Computed values

C2Cl4N3As in Cmcm; TASK (remark: doubtful); hole mass (harmonic mean over directions) 2.445 m_e
Mg5Pb2S4Se3 in R3m, lattice parameters set to Hg2Mg5S4Se3 values; r2SCAN; hole mass (harmonic mean over directions) 1.512 m_e
BaZnO2 in P3121; optB88-vdW; hole mass (harmonic mean over directions) 2.478 m_e
Nb2SbO7F in Cmmm, +3% biaxial strain in the (001) plane, other dimensions held; r2SCAN; hole mass (harmonic mean over directions) 2.409 m_e; energy relative to the unstrained cell 34.38 meV/atom; mean in-plane stress, positive in tension 14.47 GPa
CaLa2O4 in Fd-3m; r2SCAN; hole mass (harmonic mean over directions) 2.378 m_e; shear modulus (Hill average) 37.02 GPa; Young's modulus (Hill average) 98.41 GPa; elastic constant C11 137.9 GPa; elastic constant C12 75.06 GPa
C16H6S6 in C2/c, at 1.5 GPa; optB88-vdW; hole mass (harmonic mean over directions) 1.107 m_e
C10H16N2S2 in P-1, 1 GPa; r²SCAN+D3(BJ); hole mass (harmonic mean over directions) 1.619 m_e
MgHgZnSe3 in Imm2; PBEsol; hole mass (harmonic mean over directions) 0.197 m_e
ordered Rb0.8Cs0.2H in R-3m; PBEsol (remark: doubtful); hole mass (harmonic mean over directions) 0.761 m_e
Hf3Pb2CaO9 in Cmmm, 1.5 GPa; PBEsol (remark: doubtful); hole mass (harmonic mean over directions) 1.635 m_e
monoclinic HfO2; rSCAN; hole mass (harmonic mean over directions) 2.464 m_e
C6HF5O in Cc, -1% uniaxial strain along [100]; r²SCAN+D3(BJ) (remark: doubtful); hole mass (harmonic mean over directions) 6.827 m_e
CuK4RbSb2 in R-3m; PBEsol+D3; hole mass (harmonic mean over directions) 0.826 m_e; elastic constant C11 36.41 GPa; elastic constant C12 14.86 GPa; elastic constant C13 5.16 GPa; elastic constant C33 44.32 GPa
NbBaSbO6 in P312; HLE17; hole mass (harmonic mean over directions) 2.721 m_e; median energy of the optical transitions 8.085 eV
Cd2CaS3 in C2/m; LDA; hole mass (harmonic mean over directions) 0.466 m_e
ordered Sn0.75Si0.25SSe in P2/m; rev-vdW-DF2 (remark: doubtful); hole mass (harmonic mean over directions) 0.609 m_e